[PBEsol+DMFT at 600 K, paramagnetic] Cu2Mg3O5 (C2/m): largest equal-time local moment ⟨m_z²⟩^(1/2) from dynamical mean-field theory (DMFT) = 0.95 μB, DMFT long-time local moment along one axis in the paramagnetic state, maximum over sites = 0.89 μB